Simulation summary

the gas-phase reaction Si(SiMe3)4 → Si(SiMe3)3 + SiMe3
functional: a collision-limit estimate on r2SCAN-D4//PBE0-D3(BJ)
remark: not checked against measurements
log10 of an upper bound on the high-pressure rate constant in s⁻¹ at 200 °C: -11.3
log10 of an upper bound on the high-pressure rate constant in s⁻¹ at 300 °C: -5.6
log10 of an upper bound on the high-pressure rate constant in s⁻¹ at 400 °C: -1.6

amorphous InGaZnO4 of low density (4.75 g/cm³), H atom (neighbours In at 2.28 Å (which has 5 O); nearest O at 1.90 and 2.48 Å) with the most spin in its sphere at an O vacancy holding two H (charge +1; as two H on metals; the missing O was bonded to 2 In and 1 Ga; nearest metals Ga at 1.7 Å, In at 2.0 Å, In at 2.4 Å, Ga at 3.3 Å and Zn at 3.9 Å)
functional: LAK on r2SCAN geometries
remark: a learned potential made the glass; the structure isn't a minimum in HSE06; this form is never the stable one in HSE06
isotropic hyperfine constant A_iso of ¹H: 1086 MHz
principal hyperfine parameter A_ii of ¹H (smallest in magnitude): 1080 MHz
¹H A-tensor principal value (middle by absolute value): 1087 MHz
principal value of A(¹H) with the largest magnitude: 1090 MHz

GaAs:C (F-43m, N_C = 3.4×10²⁰ cm⁻³, 1.56% of As sites), regularly spaced neutral dopants, constrained to the pristine r2SCAN cell, no SO coupling
functional: LAK on r2SCAN geometries
remark: the same calculation in HSE06 missed its lab check
absorption-edge blueshift: 0.169 eV
optical effective mass of holes m*_opt: 0.418 mₑ
intraband plasma frequency: 1.06 eV

reaction Nb(Cp)* → Nb* + (Cp)* on Si-terminated NbSi2(10-12)
functional: harmonic transition-state theory on r2SCAN+rVV10//rev-vdW-DF2
remark: the same calculation in rev-vdW-DF2 missed its lab check on barriers; the surface itself rearranges; a much lower path may exist; DFT didn't follow the whole path
log10 of the backward rate constant in site⁻¹ s⁻¹ at 300 °C and unit coverages: 1.1

clean Ru(0001), reaction [C2H5O]* + Ru(chd)(CO)3 → [C2H5O]Ru(chd)(CO)2* + CO (Ru(chd)(CO)3 = tricarbonyl(1,3-cyclohexadiene)ruthenium) at a full inhibitor layer of ethanol (bound by EtOH → C2H5O* + ½ H2; 5.7 per nm²), less one molecule per cell,, 1.57 nm² surface unit cell
functional: optB88-vdW//r2SCAN+rVV10
remark: not checked against measurements; a spectator ligand has slipped on or left its metal
ΔE, separated reactants → adsorbed products: -1.81 eV
ΔE_rxn (separated reactants → separated products): -0.01 eV

monoclinic ZrO₂ (space group P2₁/c), Li incorporated on the Zr sublattice, charge state -3
functional: DFT (r2SCAN)
remark: such values missed their lab check
ΔE_B(O 1s) relative to the perfect crystal (initial state, mean of 2 atoms 2.0 Å from the defect centre): -1.10 eV
initial-state ΔBE(O 1s) vs. defect-free crystal (single atom at r = 2.1 Å from defect center): -0.99 eV
initial-state ΔBE(O 1s) vs. defect-free crystal (single atom at r = 2.4 Å from defect center): -1.02 eV
initial-state O 1s core-level binding-energy shift relative to the perfect crystal (single atom 2.5 Å from the defect center, lower value of the 2 inequivalent sites at that distance): -1.09 eV
initial-state O 1s core-level binding energy shift relative to the pristine crystal for an atom 2.5 Å from the defect center (higher value of 2 inequivalent site types at that distance): -0.86 eV
initial-state ΔBE(O 1s) vs. defect-free crystal (single atom at r = 2.6 Å from defect center): -1.05 eV

α-cristobalite SiO₂(101) with 4.9 Q3 silanols (single Si-OH) per nm², reaction O-InMe2* + H2O → O-InMe(OH)* + CH4 (co-reactant's ligand exchange; following O-H* + InMe3 → O-InMe2* + CH4; the grafted In is bonded to one O and one OH of the surface), surface cell area 1.63 nm²
functional: transition-state theory on rev-vdW-DF2//r2SCAN+rVV10
remark: r2SCAN+rVV10 missed its lab check on barriers
log10 of the reaction rate per free site in s⁻¹ from the gas at 1 Torr and 100 °C: -3.4
log10 of the reaction rate per free site in s⁻¹ from the gas at 1 Torr and 200 °C: -2.3
log10 of the reaction rate per free site in s⁻¹ from the gas at 1 Torr and 300 °C: -1.5
log10 of the reaction rate per free site in s⁻¹ from the gas at 1 Torr and 400 °C: -0.9
log10(k/s⁻¹) from the adsorbed state at 100 °C: -0.6
log10(k/s⁻¹) from the adsorbed state at 200 °C: 2.4

gaseous LuCl2, name: lutetium dichloride
functional: ωB97M-V//ωB97X-D3(BJ)
remark: not checked against measurements
IP_vert: 7.07 eV
adiabatic ionization potential: 6.95 eV
electron affinity at the fixed neutral geometry: 1.64 eV
adiabatic electron affinity EA_ad: 1.83 eV
anion vertical electron detachment energy (VEDE): 1.95 eV

NiAl(110), terrace coverage 4.3 Cl/nm², etch step *NiCl + *Cl → NiCl2(g) (the Ni is an adatom, and takes Cl from the terrace), surface unit cell of 0.92 nm²
functional: r2SCAN+rVV10
remark: not checked against measurements; the open-shell product is less sure; the product is barely a minimum
desorption energy of the volatile product: 2.63 eV

gaseous RuBr3⁺, triplet, cation of: ruthenium tribromide
functional: PBE0-D3(BJ)//ωB97X-D3(BJ)
remark: the singlet is spin-contaminated, so the true gap is probably about twice this; a ground state's spin is unsure
electronic energy difference (singlet minus triplet): 0.30 eV

cubic Y₂O₃ (space group Ia3̄), B incorporated on the O sublattice
functional: DD-RSH-CAM
nearest-neighbour B–O distance, charge state +2: 1.39 Å
magnitude of the B displacement from its lattice site for defect charge +2: 2.33 Å
nearest-neighbour B–O distance, charge state 0: 1.49 Å
magnitude of the B displacement from its lattice site for defect charge 0: 1.68 Å
nearest-neighbour B–O distance, charge state -1: 1.61 Å
magnitude of the B displacement from its lattice site for defect charge -1: 1.67 Å

gaseous PH2(SMe), name: (methanethiolato)phosphine
functional: r2SCAN-D4//ωB97X-D3(BJ)
remark: not checked against measurements
IP_vert: 9.08 eV
adiabatic ionization potential: 8.36 eV

aminated monoclinic HfO₂(001) slab with 3.8 NH₂ and 3.8 OH per nm², both in bridge sites, C atom (bonded to 2 C and N) of intact adsorbed aniline, θ = 0.95 nm⁻²
functional: PBEsol ΔSCF on r2SCAN+rVV10 geometries
remark: not checked against measurements; the surface is metastable, as it has a lower form
C 1s core-level shift relative to C bonded to N and 2 C in gas-phase aniline: -0.75 eV

CuAu-ordered GaAlAs₂ (space group P4̄m2), Co incorporated on the Al sublattice, ordered alloy
functional: DFT (r2SCAN)
Bader charge on Co for defect charge state q = +2: 0.29 e
Bader charge on Co for defect charge state q = -1: 0.55 e

atomic O adlayer on N-terminated ε-TaN(101̄1), 1.12 nm² surface supercell
functional: rev-vdW-DF2
remark: the surface itself rearranges; the thin slab's top layer has slid
work function at a coverage of 12.5 per nm²: 6.23 eV
average Bader charge per adsorbate at a coverage of 12.5 nm⁻²: -1.06 e

aqueous conversion of [MnF4(H2O)2]⁻ (octahedral, quintet) to [MnF4(H2O)]⁻ (square pyramidal, quintet), water gained or lost referenced to the liquid
functional: LC-ωPBE-D3(BJ)/SMD//B3LYP-D4 with no outer waters
remark: not checked against measurements
ΔG°(25 °C): -1.5 kJ mol⁻¹

tungsten (110) surface, bare before adsorption, with 7.1 × 10¹⁴ Cl atoms/cm² adsorbed, removal of one surface atom as W(g), surface unit cell of 0.85 nm²
functional: r2SCAN+rVV10
remark: not checked against measurements; an upper bound
energy required for removal at the least strongly held site found, any ligands being taken from the surface: 9.02 eV

the aqueous equilibrium [Fe(C6H5O7)(H2O)3] ⇌ [Fe(C6H5O7)(OH)(H2O)2]⁻ + H⁺, ligand, in any protonation state: citrate
functional: ωB97M-V/SMD//B3LYP-D4 with no outer waters and a literature proton hydration energy
remark: this method missed its lab check; the method's mean absolute error on like measurements is 4.1 log units
acidity constant pK_a at 25 °C: 2.4
Δ_rG⦵(25 °C): 13.5 kJ mol⁻¹

formation of the [TiOCl₂(OH)(H₂O)₂]⁻ anion by H⁺ release from aqueous [TiOCl₂(H₂O)₃]
functional: PBE0-D3(BJ)/SMD//B3LYP-D4 with no outer waters and a literature proton hydration energy
remark: the same calculation in ωB97M-V/SMD missed its lab check; the method's mean absolute error on like measurements is 4.1 log units; a structure keeps a stray imaginary mode
acidity constant pK_a at 25 °C: 3.5

gas-phase reaction Zr(MeCp)2Me(OMe) + H2O → Zr(MeCp)2Me(OH) + MeOH
functional: r2SCAN-D4//PBE0-D3(BJ)
remark: not checked against measurements; the saddle lies below the separated products; the barrier from the reactants' complex may be much higher
apparent enthalpy barrier of the single step at 298 K, relative to infinitely separated reactants: 3.9 kJ mol⁻¹

reaction Mo(CH3C(CH2)(CH3)N)((CH3)3CN)(N(CH3)2)2* → Mo((CH3)3CN)(N(CH3)2)2* + CH3C(CH2)(CH3)N* on Mo(321)
functional: optB88-vdW//rev-vdW-DF2
remark: this method puts whole depositions too far uphill
reaction energy for separately adsorbed reactants and products: -1.55 eV

hydroxyl-terminated hexagonal La₂O₃(0001) with a surface OH density of 10.0 nm⁻², reaction O-H* + O-Hf(NEtMe)3* → (O)2Hf(NEtMe)2* + HNEtMe (later ligand exchange; following O-H* + Hf(NEtMe)4 → O-Hf(NEtMe)3* + HNEtMe; the grafted Hf is bonded to one O and one OH of the surface), surface cell area 1.20 nm²
functional: ωB97M-V//r2SCAN+rVV10
remark: r2SCAN+rVV10 missed its lab check on barriers
activation energy barrier (E_a): 0.28 eV
reverse barrier height with respect to the products in their adsorbed state: 0.85 eV
effective energy barrier including the desorption step (largest climb from any state to any later state): 0.96 eV

clean Cu(111), RuO4 adsorbed on a full inhibitor layer of methanesulfonic acid (bound by MeSO3H → CH3SO3* + ½ H2; 5.4 per nm²), less one molecule per cell,, surface cell area 1.48 nm², p = 10 Pa
functional: transition-state theory on optB88-vdW//r2SCAN+rVV10
remark: not checked against measurements; the inhibitors move aside, over an unknown barrier; the reference layer relaxed to a lower form; with estimated vibrations
log10 of the equilibrium site occupancy (fraction of sites) by the intact molecule at 250 °C, neglecting reactions: 0.0

an O vacancy near the interface of amorphous Al2O3 on β-Ga2O3(-201), 1.9 Å into the amorphous Al2O3 from interface 2, at a site bonded to 3 Al, Fermi level at the VBM of β-Ga2O3, against O2 molecules
functional: HISS
remark: one site in one model; not checked against measurements
defect formation energy in charge state +1: 2.37 eV
defect formation energy in charge state 0: 7.21 eV